Computed values

β-Si3N4(0001) with 6.0 NH2 and 6.0 NH per nm², surface N atom (bonded to 2 H and Si, and to Ru of the adsorbate; donating an H bond to N; 0.1 Å above the adsorbate-free surface's top heavy atom) beside the adsorbed product of the step Ru(dmbd)(CO)3 → Ru(dmbd)(CO)2* + CO (dmbd = 2,3-dimethylbutadiene), coverage 0.67 per nm² by r2SCAN+rVV10 (remark: the product may have lower forms) → N–H bond length 1.02 Å, N–Si bond length 1.78 Å, distance from surface N to the bonded Ru atom of the adsorbate 2.30 Å, donated H-bond length (H···N) 2.17 Å
α-cristobalite SiO2(101) with 4.9 Q³ silanols/nm², N atom (in NH2; bonded to 2 H, and to O of the surface; accepting an H bond from O, donating an H bond to O) of reacted NH (turned into NH2 (with H from the slab, on O)), adsorbate coverage of 0.61 per nm² by r2SCAN+rVV10 (remark: other products may be lower) → N–H bond length 1.02 Å, N–O(surf) bond length 1.44 Å, H···A distance as acceptor A in O–H···A 1.76 Å, donated H-bond length (H···O) 2.04 Å, height along the surface normal, measured from the adsorbate-free slab's topmost heavy atom 0.4 Å